DFT results

When CrHfAs2 in P-3m1 is calculated with r2SCAN, the atomic volume is 18.5 Å3/atom. When AgYSrSe₃ in Cmcm is calculated with r2SCAN, the CBM effective mass is 0.70 m₀.